1. Ga1 Ir1 Zn4 (space group C2/c): DFT (r2SCAN) volume-normalized absorption cross section of a small nanosphere in water (400–700 nm) 10 μm²/μm³, volume-normalized absorption cross section of a small nanosphere in water (700–1350 nm) 3.6 μm²/μm³
2. Ta4SiP (space group P4/mcc): DFT (r2SCAN) E$_{form}$ -0.65 eV atom⁻¹
3. Mo2 Na2 O11 Se2 (space group C2/c): hybrid DFT (HSE06) calculated E$_{g}$^dir 3.94 eV, calculated E$_{g}$ (with SOC) 3.91 eV
4. Sc3ZrSn (space group P21/m): DFT (r2SCAN) bulk modulus K 76 GPa
5. B2 Ru3 Yb1 (space group P6/mmm): DFT (r2SCAN) volume-normalized absorption cross section of a small nanosphere in water (400–700 nm) 19 μm²/μm³, volume-normalized absorption cross section of a small nanosphere in water (700–1350 nm) 4.8 μm²/μm³
6. CrAlP (space group I4mm): DFT (r2SCAN) energy separation ΔE to the next valence band 1.15 eV
7. O7 Rb2 W2 (space group P2$_{1}$/c): DFT (r2SCAN) distance to the convex hull 0.0 meV atom⁻¹, cohesive energy E$_{c}$ 5.78 eV atom⁻¹, crystallographic density D$_{x}$ 6.34 g/cm3, heat of formation with spin-orbit effects included -2.379 eV atom⁻¹
8. C$_{12}$H$_{16}$B$_{2}$Mg (space group P2$_{1}$/c): r2SCAN+rVV10 energy separation ΔE to the next valence band 0.00 eV
9. Ti1 V5 W4 (space group P4/mmm): DFT (r2SCAN) V–W nearest-neighbor distance 2.62 Å, Ti–V nearest-neighbor distance 2.74 Å
10. Al5 Ni4 Pd1 (space group P4/mmm): DFT (r2SCAN) atomic volume 12.2 Å^3/atom
11. Mg8NiZn2 (space group C2/m): DFT (r2SCAN) atomic volume 19.1 Å^3/atom
12. V2CuSn (space group P4/mmm): DFT (r2SCAN) (remark: metallic, and in good metals electrons carry most of the heat) bulk modulus divided by modulus of rigidity 2.83, longitudinal wave velocity 4.79 km/s, transverse acoustic velocity 2.34 km/s, mean acoustic wave velocity 2.63 km/s, Debye temperature (Θ$_{D}$) 316 K, minimum lattice contribution to the thermal conductivity 0.86 W/m·K
13. Bi1 In6 Sn1 (space group P4/mmm): DFT (r2SCAN) per-atom electron population of the occupied In(5s) states 1.4, occupied In 5s band center relative to the Fermi level -4.48 eV, per-atom electron population of the occupied In(5p) states 1.6, occupied In 5p band center relative to the Fermi level -3.68 eV, per-atom electron population of the occupied Sn(5s) states 1.6, occupied Sn 5s band center relative to the Fermi level -6.58 eV
14. As3 La2 Mg1 Ni4 (space group P$\bar{4}$m2): DFT (r2SCAN) Ni–As nearest-neighbor distance 2.37 Å, Mg–Ni nearest-neighbor distance 2.49 Å, La–As nearest-neighbor distance 3.14 Å
15. NbVCrRu (space group P4mm): DFT (r2SCAN) Re ε$_{r}$ at 633 nm wavelength 7.7, absorptive part ε$_{2}$ of the complex permittivity for 633 nm light 39
16. Ag2 Cd1 P2 S6 (space group C2/c): r2SCAN+rVV10 shifted to the HSE06 gap n(589 nm, E ⊥ ab) 2.41, a-axis refractive index at 589 nm 2.73, refractive index n$_{b}$ at 589 nm 2.74